Simulation summary

ZrYAs2 [R-3m] | r²SCAN | density 6.16 g/cm³ | energy above competing phases 26 meV/atom | cohesive energy 5.44 eV/atom | states at Fermi level 0.44 per eV per atom
Al9Co2La [P6/mmm], (10-10) slab, non-spin-polarized | PBEsol | surface energy 1.38 J/m²
Li4CuGa2SbS8 [Pc] | an optimally tuned hybrid with spin-orbit coupling | computed band gap 2.81 eV
MoGeSi [P4/nmm] | rev-vdW-DF2 | formation energy -0.29 eV per atom
β-InSe | r2SCAN+rVV10 | formation energy -0.65 eV per atom [experiment: InSe (phase not stated): formation enthalpy -28 kcal/mol, or -0.607 eV/atom (298 K)]
Sn3ZnAg7GdTe4Se8 [P1] | r2SCAN+rVV10 (remark: the magnetic order is undecided) | net magnetic moment 0.29 μB per atom
SnNaP [P63mc], scheme: MBD-FI, parts: layers | HSE06+MBD-FI (on r2SCAN+rVV10's structures) (remark: unreliable with an alkali metal) | exfoliation energy in HSE06+MBD-FI 77.5 meV/Å²
Bi7SnSi5O24As [P1] | HSE06 | formation energy -1.91 eV per atom
Hf6SrN4S4 [P2/m] | r²SCAN | volume 16.3 Å³ per atom
V9Mn8Fe2 [I4/mmm], (114) surface | r²SCAN | surface energy 2.45 J/m²
rutile HfO2 | HSE06 | computed least direct gap 5.63 eV | computed band gap with spin-orbit coupling 5.63 eV [experiment: HfO2 (phase not stated): smallest direct gap 5.9 eV, band gap 5.6 eV (approximate, gate dielectric)]
SrCdHf2O6 [P42/nmc] | r²SCAN | density 8.32 g/cm³ | energy above competing phases 1 meV/atom | cohesive energy 6.48 eV/atom
Sc3AsS3 [Pm-3m] | r²SCAN | bulk modulus 90 GPa
Al5Si4C4N5 [P3m1] | r2SCAN+rVV10 | density 3.25 g/cm³ | energy above competing phases 41 meV/atom | cohesive energy 6.19 eV/atom
ScCsTeSe [P-3m1] | r2SCAN+rVV10 | density 4.99 g/cm³ | energy above competing phases 19 meV/atom | cohesive energy 4.19 eV/atom
TiZnN2 [Pm], (130) slab | r2SCAN+rVV10 (remark: may be polar) | surface energy 1.98 J/m²